Simulation summary

At the r2SCAN+D4 level, Ga2PAs [P21/m] shows a reciprocal of the direction-averaged inverse hole effective mass of 0.199 m₀.
At the PBEsol+DMFT level, KRuTeO$_{6}$ [P312, No. 149] (remark: not the ground state) shows a maximum long-time d-shell magnetic moment in the paramagnetic phase of 2.366 μ_B and a maximum equal-time d-shell moment of 2.685 μ_B.
According to PBEsol, a neutral Co vacancy defect (4-fold site) in CeCo12B6 [R-3m, no. 166] (38-atom cell) has a mean radial shift ⟨Δr⟩ of the defect's first neighbours (negative if inward) of -0.041 angstrom and a largest host-atom relaxation distance of 0.055 angstrom.
According to HISS, a Sr$_{2}$AgGe$_{2}$(010) slab [C2/m, No. 12] (slab thickness = 9.3 Å) has a calculated VBM–CBM gap of 0.00 eV.
At the EAM (force field) level, Fe$_{2}$PdNi$_{6}$ [C2/m, No. 12] (remark: without LO-TO splitting) shows a highest Γ-point phonon frequency of 286 cm^-1.
According to r2SCAN, barium on the rubidium site in ordered Cs$_{0.75}$Rb$_{0.25}$Br [I4/mmm, No. 139] (sublattice concentration 1/5) (remark: doubtful) has a substitution energy E$_{sub}$ of 0.82 eV.
According to N12, a sheet of YFBr2 [P63/mmc] (3 layers) has an electron affinity (EA) of 3.40 eV.
According to r2SCAN, neutral antisite lead on the sulfur sublattice (site 1 of 2) in ordered PbS$_{0.5}$Se$_{0.125}$Te$_{0.375}$ [P$\bar{1}$, No. 2] (calculated in a cell of 32 atoms) has a mean radial shift ⟨Δr⟩ of the defect's first neighbours (negative if inward) of 0.135 angstrom and a largest host-atom relaxation distance of 0.261 angstrom.
According to r2SCAN, germanium on the gallium site (next to 4 N) in Ga$_{3}$Al$_{2}$N$_{4}$P [Cm, No. 8] (sublattice concentration 1/9) has a substitution energy E$_{sub}$ of 2.46 eV.
At the r2SCAN level, hafnium on the titanium site (next to 3 C) in Ti$_{5}$Al$_{2}$C$_{2}$N [R$\bar{3}$m, No. 166] (sublattice concentration 1/20) shows a substitution energy E$_{sub}$ of 0.35 eV.
At the PBEsol level, phosphorus on the arsenic site in Hf$_{6}$MnAs$_{2}$ [P$\bar{6}$2m, No. 189] (sublattice concentration 1/6) shows a substitution energy E$_{sub}$ of -0.44 eV.
According to PBEsol, a neutral silver vacancy defect in LaPd$_{4}$Ag$_{2}$ [I4/mmm, No. 139] (relative to the pure elements, supercell of 28 atoms) has an E$_{f}$ of 1.64 eV.